Sc₃Se₂S (No. 63); HSE; computed band gap 0.00 eV
ZnPd₂MgLa (No. 119); r2SCAN+SOC; formation energy per atom -0.68 eV atom⁻¹
VTaC (No. 8); GGA-PBEsol; volume per atom 12.2 Å3/atom
Ti₃BC₃ (No. 123); HSE (remark: without LO-TO splitting); highest optical phonon frequency at Γ 1364 cm-1